| compound | symmetry | functional | average DOS within approximately ±0.2 eV of the Fermi level [states/eV per atom] | average Fermi velocity [10⁵ m/s] |
|---|---|---|---|---|
| MoRuAl | P-6m2 | HSE06 | 0.420 | 7.329 |